Calculations on the reaction N-SiH(NMe2)2* + NH3 + NH3 → N-SiH(NH2)(NMe2)* + HNMe2 + NH3 (co-reactant's ligand exchange; following N-H* + SiH(NMe2)3 → N-SiH(NMe2)2* + HNMe2; the grafted Si is bonded to one NH of the surface) on (0001) face of β-Si$_{3}$N$_{4}$ bearing 6.0 NH$_{2}$ and 6.0 NH per 100 Å² (1.50 nm² cell) with r2SCAN+rVV10 yield a highest occupied level of the slab (after the step, with any gaseous product gone, relative to vacuum) of -4.68 eV, a lowest unoccupied level of the slab (after the step, with any gaseous product gone, relative to vacuum) of -0.79 eV and a change in the cell's outward dipole (after the step, with any gaseous product gone, from the surface before the step) of -0.24 e Å.
Calculations on the reaction O-SiHMe2* + H2O → O-SiMe2(OH)* + H2 (co-reactant's ligand exchange; following O-H* + SiH2Me2 → O-SiHMe2* + H2; the grafted Si is bonded to one O of the surface) on OH-terminated α-cristobalite SiO$_{2}$(101) with 4.9 OH nm⁻² as single silanols (1.63 nm² cell) with r2SCAN+rVV10 yield a highest occupied level of the slab (before the step, relative to vacuum) of -7.60 eV, a lowest unoccupied level of the slab (before the step, relative to vacuum) of -1.40 eV and a change in the cell's outward dipole (at the transition state, from the surface before the step) of 0.08 e Å.
Calculations on the etch step H2O2(g) → H2O (near the surface, with no covalent bond to it) + O (on a further Si and a further Si), with the surface's Si-Si parted (the first reaction of H2O2 near the Si-Si dimer bond of (*Si)2(*SiH)SiH; biaxially strained by -2%) on H-Si(100) surface (2×1, 1 H on each dimer atom) (1.14 nm² cell) with r2SCAN+rVV10 (remark: its k-points omit Γ, so the gap may be too wide) yield a highest occupied level of the slab (before the step, relative to vacuum) of -5.05 eV and a lowest unoccupied level of the slab (before the step, relative to vacuum) of -3.39 eV.
With r2SCAN+rVV10, we obtain for the etch step (*C)3Si• + CH3F(g) → (*C)3SiF + CH3(g) (the dangling bond taking F from CH3F) on hydrogen-terminated 4H-SiC(0001) with one Si-H bond per top-layer Si atom (0.98 nm² cell) (remark: on the hexagonally stacked one of this polytype's two terraces) a highest occupied level of the slab (before the step, relative to vacuum) of -5.37 eV, a lowest unoccupied level of the slab (before the step, relative to vacuum) of -3.63 eV and a change in the cell's outward dipole (at the transition state, from the surface before the step) of 0.36 e Å.
Calculations on the reaction Cl* + H* → HCl(g) (recombinative desorption) at two top atoms that face each other across a trough (Ga-Cl and P-H) on GaP(110), otherwise clean (1.25 nm² cell) with r2SCAN+rVV10 (remark: its k-points omit Γ, so the gap may be too wide) yield a highest occupied level of the slab (before the step, relative to vacuum) of -6.00 eV, a lowest unoccupied level of the slab (before the step, relative to vacuum) of -4.18 eV, a highest occupied level of the slab (after the step, with any gaseous product gone, relative to vacuum) of -5.79 eV and a lowest unoccupied level of the slab (after the step, with any gaseous product gone, relative to vacuum) of -3.92 eV.
Calculations on the etch step *OH + *OH → *O + H2O(g) (H2O forming from OH and a neighbouring OH; once the site has reacted with 2 HCl) on adsorbate-free hexagonal La$_{2}$O$_{3}$(0001) (1.20 nm² cell) with r2SCAN+rVV10 (remark: the initial surface may have a lower form) yield a highest occupied level of the slab (before the step, relative to vacuum) of -5.94 eV and a lowest unoccupied level of the slab (before the step, relative to vacuum) of -1.84 eV.
Calculations on the etch step (*Ge)(*GeH)2Ge(NH2) + H2O(g) → (*Ge)(*GeH)Ge(NH2)(OH) + *GeH2 (H2O breaking the Ge-Ge chain bond) on H-terminated Ge(110) (one H per surface Ge atom) (1.36 nm² cell) with r2SCAN+rVV10 (remark: its k-points omit Γ, so the gap may be too wide) yield a highest occupied level of the slab (before the step, relative to vacuum) of -5.05 eV and a lowest unoccupied level of the slab (before the step, relative to vacuum) of -2.93 eV.
Calculations on the etch step NF3(g) → F (on 1 Mg) + NF2 (on 3 Mg and 1 O), with the surface's O-Mg and Mg-O parted (NF3 breaking its N-F bond) on bare MgO(100) (1.41 nm² cell) with r2SCAN+rVV10 yield a highest occupied level of the slab (before the step, relative to vacuum) of -5.47 eV, a lowest unoccupied level of the slab (before the step, relative to vacuum) of -1.40 eV and a change in the cell's outward dipole (at the transition state, from the surface before the step) of -0.39 e Å.
Calculations on a neutral As atom on Si's site in clean Si(001)-2×1, strained by −1.5% in its plane (2.29 nm² cell) with r2SCAN+rVV10 (remark: a carrier lies partly on the slab's underside; its k-points omit Γ, so the gap may be too wide) yield a highest occupied level of the slab (with As in the sixth atomic layer, relative to vacuum) of -4.84 eV, a lowest unoccupied level of the slab (with As in the sixth atomic layer, relative to vacuum) of -4.67 eV, a highest occupied level of the slab (with As in the ninth atomic layer, relative to vacuum) of -4.84 eV and a lowest unoccupied level of the slab (with As in the ninth atomic layer, relative to vacuum) of -4.70 eV.
Calculations on the etch step (*Ge)(*Si)(*SiCl)GeCl + H(g) → (*Ge)(*Si)GeHCl + *SiCl• (H• breaking the Ge-Si dimer bond, from the Ge side) on Si0.5Ge0.5(100)-(2×1), with one Cl on each dimer atom (at a site with one Ge that starts bonded to Cl at 2.16, Si at 2.41, Si at 2.47 and Ge at 2.44 Å, whose 2.47 Å bond breaks, 1.22 nm² cell) with r2SCAN+rVV10 (remark: its k-points omit Γ, so the gap may be too wide; one random arrangement of the alloy) yield a highest occupied level of the slab (before the step, relative to vacuum) of -6.30 eV and a lowest unoccupied level of the slab (before the step, relative to vacuum) of -4.82 eV.
Calculations on the etch step SF4(g) → F (on 1 Sn) + SF3 (on 1 O) (SF4 breaking its S-F bond) on clean rutile SnO$_{2}$(110) surface (1.29 nm² cell) with r2SCAN+rVV10 (remark: sensitive to the slab's thickness) yield a highest occupied level of the slab (before the step, relative to vacuum) of -7.83 eV, a lowest unoccupied level of the slab (before the step, relative to vacuum) of -6.43 eV and a change in the cell's outward dipole (with the products adsorbed, from the surface before the step) of 0.03 e Å.
Calculations on hydroxylated monoclinic HfO$_{2}$(001), with 7.6 bridging OH per nm² (1.05 nm² cell) with r2SCAN+rVV10 yield a highest occupied level of the slab (relative to vacuum) of -7.09 eV and a lowest unoccupied level of the slab (relative to vacuum) of -2.26 eV.